DFT results

Within r2SCAN, VMoC$_2$ (space group P6$_3$/mmc) is found to have a formation energy from the elements of -0.3 eV atom⁻¹.